{"formula": "Nb14RhIr", "sg": "Cmmm, orthorhombic", "xc": "r²SCAN", "⟨V_Bader⟩(Nb) [Å3]": 16.9, "⟨V_Bader⟩(Rh) [Å3]": 19.8, "⟨V_Bader⟩(Ir) [Å3]": 22.5}